crystal; symmetry; theory; result
CuPt-ordered InAs₀.₅Sb₀.₅; R3m; r²SCAN; "elastic constant C44 21.90 GPa; Poisson's ratio ν_H in the Hill approximation 0.283; Vickers hardness predicted by an empirical model 3.723 GPa; longitudinal wave velocity of the polycrystalline aggregate 3.828 km s⁻¹; polycrystalline transverse sound velocity 2.106 km s⁻¹; Debye temperature Θ_D from the average sound velocity 220.5 K"
Sc₂SSeTe; P2₁/m; rVV10; formation energy -1.59 eV/atom